First-principles data

r2SCAN gives Sc5O6 (10-1) (C2/m) a surface energy γ of 1.12 J/m2.
rev-vdW-DF2 predicts that In3Se2 (R-3m) has a ρ of 6.13 g/cm3, a decomposition energy (negative if stable) of -3 meV per atom and a total DOS at the Fermi energy of 0.27 per eV per atom.
r2SCAN predicts that AcTiO3 (Pm-3m) has a volume per atom of 12.8 A^3/atom.
r2SCAN gives PrGaTe2 (P21/m) (remark: 4f moments left out) a net magnetization of 0.00 μB/atom.
r²SCAN+rVV10 predicts that C6O3N6 (120) (P212121) has a surface energy γ of 0.07 J/m2.
r2SCAN gives NdCdGa (P-62m) a formation enthalpy of -0.61 eV per atom.
AMSET (on r²SCAN's bands) predicts that AgCdAlTe3 (C222) (wavelength: 355, thickness: 2000, diameter: 50, bias: 3, gap: HSE06, bands: semilocal) has an electron mobility in the photodiode of 496.4 cm²/(V s) and a hole mobility in the photodiode of 56.8 cm²/(V s).
r²SCAN+U with independent particles and HSE06's gap, where absorption reaches 1 per μm predicts that Fe2O(PO4) (C2/c) (gap: HSE06, wavelength: 589, thickness: 200) (remark: by direct transitions alone, 0.15 eV above the indirect gap) has a threshold energy hν for an absorption coefficient of 1 per micron of 0.97 eV.
strained cells' stresses (r²SCAN+rVV10) gives Li2PbGeS4 (I-42m) a longitudinal elastic modulus (AMSET input) of 79 GPa.
r²SCAN+rVV10 predicts that BaNdGaO4 (P212121) (remark: 4f moments left out) has a net magnetization of 0.00 μB/atom.
Boltzmann equation in r²SCAN+rVV10 gives Ag2CdSnTe2Se2 (P1) (temperature: 300) a BTE-calculated mean phonon thermal conductivity κ_ph at 300 K using the r²SCAN functional of 0.61 W/mK, a κ_lat along the lowest-conductivity axis (T = 300 K, r2SCAN+rVV10) of 0.57 W/mK, a κ_L,max/κ_L,min (r2SCAN+vdW, 300 K) of 1.15, a mean relative phonon linewidth at 300 K (dispersion-corrected r2SCAN) of 7.4 % and a proportion of κ_L due to wave-like phonon tunnelling at 300 K (Boltzmann equation, r2SCAN) of 17.06 %.
HSE06 predicts that Cs2AgYBr6 (Fm-3m) has a calculated E_g of 4.58 eV.
HSE06 gives GaAlN2 (P3m1) a calculated E_g of 4.24 eV.
r2SCAN predicts that K6Si10O23 (Amm2) has a ρ of 2.50 g/cm3, a decomposition energy (negative if stable) of 17 meV per atom and an E_coh of 5.82 eV per atom.
r2SCAN gives Nd4SbTe3 (I4/mmm) a volume per atom of 32.4 A^3/atom.
r2SCAN predicts that LiPmTe2 (P3m1) (temperature: 300) has a c-axis κ_lat at 300 K from first-principles Boltzmann transport (r²SCAN) of 2.56 W/mK.
DD-r²SCANH with spin-orbit coupling gives cubic spinel ZnGa2O4 a calculated E_g of 5.64 eV.
r²SCAN+rVV10 gives Bi3SbS6 (P21/m) a volume per atom of 25.1 A^3/atom.
r2SCAN predicts that Zr3SiO8 (P-43m) has a lattice thermal conductivity κ_a at 300 K from r2SCAN BTE calculations of 7.40 W/mK, a BTE-calculated b-direction phonon thermal conductivity κ_ph at 300 K in r2SCAN of 7.40 W/mK, a c-axis κ_lat at 300 K from first-principles Boltzmann transport (r²SCAN) of 7.40 W/mK, a phonon MFP at 50% of cumulative κ_L at 300 K from the Boltzmann transport equation with r2SCAN of 28.8 nm, an isotropic average of the lattice thermal conductivity tensor at 300 K without isotopic disorder (phonon Boltzmann equation, r2SCAN meta-GGA) of 7.47 W/mK and a r2SCAN BTE 4ph share of heat-carrying phonon scattering at T = 300 K of 6.1 %.
r2SCAN predicts that Zr9Cr4Fe (P63/mmc) has a ratio of the two largest principal plasma energies (smaller/larger) of 0.82, a flat-surface solar absorptance of 40 %, a light transmittance τ_v of a layer of thickness 200 nm under daylight illumination of 0.00 %, a Q_LSP (−ε′/ε″) at 555 nm of 0.11, a reflectance at 555 nm of 57 % and a polarization contrast in reflectance at 555 nm of 0 points.
r2SCAN gives NbMoB (Cmcm) a net transport spin polarization along the majority-spin direction of 0.00 %, a minimum directional plasma frequency of 4.37 eV, a maximum plasma frequency over all directions of 4.64 eV, a ρλ of 13.5 10⁻¹⁶ Ω m², a ρ × λ (best axis) of 13.1 10⁻¹⁶ Ω m² and a highest ρλ among the transport axes of 14.4 10⁻¹⁶ Ω m².
r²SCAN+rVV10 predicts that Rb3Se2S (P-62m) has a volume per atom of 36.6 A^3/atom.
r2SCAN predicts that AgCuAl2S4 (001) (I-42m) has a surface energy γ of 0.62 J/m2.
r2SCAN predicts that Cu3AsSe2S2 (Pmn21) has a modulus of rigidity of 32 GPa and a Young's modulus (Y) of 83 GPa.